First-principles data

compound; space group; case; method; remark; result
gaseous Co(SiCl3)(CO)4⁺; -; doublet, cation of: tetracarbonyl(trichlorosilyl)cobalt; ωB97X-D3(BJ); -; max. bond angle C-Co-Si 176 deg
Ag (FCC) Sigma 11 (441)/(-2-25)[1-10] asymmetric tilt GB; -; -; r2SCAN; "not checked against measurements; a lower structure may exist; the work of separation may be too high; may not be converged; may depend on the cell's size"; W_sep (work of separation) 1.73 J m-2
SiMe3(OEt) adsorbed on bare RuO2(110); -; non-dissociative adsorption, θ = 0.85 nm⁻²; vdW-DF2; the same calculation in r2SCAN+rVV10 missed its lab check; adsorbate binding energy Eb (more negative = stronger binding) -1.39 eV
surface reaction CH3C(C)CHC(CH)CH3_ads → CH3C(CH)CHC(C)CH2_ads + H_ads on single-crystal Ru(10-15); -; -; rev-vdW-DF2; -; "C-H bond length in the transition state (breaking bond) 1.42 angstrom; imaginary frequency of the transition state (magnitude, rigid slab) 798 cm^-1; net Bader charge of the adsorbate at the transition state -1.20 e; ZPE difference between transition state and initial state -0.09 eV"
silicon grain-boundary diffusion along the CSL Σ5 (310)[001] symmetric tilt boundary in face-centred cubic copper; -; -; r2SCAN; this method missed its lab check; "relative energy of substitutional Si, referenced to the most stable Si state there 0.00 eV; energy of the Si_Cu–v_Cu pair above the most favourable Si configuration there 0.52 eV; energy penalty for Si as an interstitial or interstitialcy relative to its most stable state there 0.21 eV"
non-crystalline Si2N2O; -; reaction Si-N + H2O → Si-OH + H-N of one molecule with one Si-N bond, for one 1.79 Å Si–N bond chosen for its low-energy transition state, attacked Si coordinated by 4 N, leaving N by 3 Si, Si–N–Si angles 93° and 156° to that bond; rev-vdW-DF2 on r²SCAN+rVV10 geometries; "barely checked against measurements; a learned potential made the glass; probably about 0.2 eV too low, to judge by coupled cluster on molecules"; "saddle-point energy (isolated molecule + pristine glass taken as zero) 0.13 eV; activation energy relative to the molecule's lowest-energy state next to the bond 0.50 eV"
amorphous InGaZnO4 generated with a cooling rate of 270 K/ps; -; Zn atom (bonded to 4 O at 1.92 to 2.13 Å), sample 3, generated by quenching, no defect introduced; r2SCAN; "such values missed their lab check; a learned potential made the glass"; "electric quadrupole interaction constant C_Q(⁶⁷Zn) 28.1 MHz; electric field gradient asymmetry parameter 0.86"
alpha-aluminium oxide; -; Pt_Al, +1 charge state, 1 × 10²⁰ defects per cm³, excluding scattering by free carriers, isotropic average; HSE06 (partly with r²SCAN force constants) + T-matrix and Boltzmann transport; the same calculation in r2SCAN missed its lab check on dopants that give free carriers; phonon thermal conductivity at room temperature with the defect's mass mismatch but unchanged force constants 26.4 W/m-K
aqueous [Fe(CH3S)(H2O)5]²⁺ ion; -; "octahedral, sextet, ligand bound by 1 thiol S; ligand, in any protonation state: methanethiolate"; B3LYP-D4/C-PCM with no outer waters; a ligand is largely a radical, so the oxidation state is only formal; highest normal-mode frequency (harmonic) 3822 cm^-1
amorphous SiO2 on (010) β-Ga2O3; -; "O atom (bonded to 3 Ga at 1.79 to 1.94 Å; 1.0 Å into the β-Ga2O3 from the interface) in a stack"; r²SCAN ΔSCF on HSE06 geometries; "atoms' shifts narrowly missed their lab check; one small model of the interface"; O 1s core-level shift relative to the mean binding energy inside the β-Ga2O3 -0.63 eV
H-covered 2×1 Si0.5Ge0.5(001) surface; -; reaction H* + H* → H2(g) (recombinative desorption) at neighbouring atoms of two dimers in one row (Si-H and Si-H), A = 2.46 nm² per surface cell; r²SCAN+rVV10; "not checked against measurements; one random arrangement of the alloy"; "reaction energy ΔEr to the isolated products 2.34 eV; energy of reaction to the adsorbed products (desorption not included) 2.30 eV; desorption energy E_des (gaseous product) 0.04 eV"
cubic zinc(II) selenide; F-43m, #216; Frank partial bounding an intrinsic stacking fault, b = 1/3⟨111⟩, ξ = ⟨110⟩, SF plane (111), best core geometry from the search, dipole configuration under periodic boundary conditions, core spacing 17 Å; HSE06 on r²SCAN geometries; this method missed its lab check; "E_HOMO − E_VBM(bulk) over both dislocation cores, with bulk Eg = 2.42 eV 0.90 eV; lowest unoccupied level relative to the bulk VBM (over both cores, bulk band gap 2.42 eV) 2.20 eV"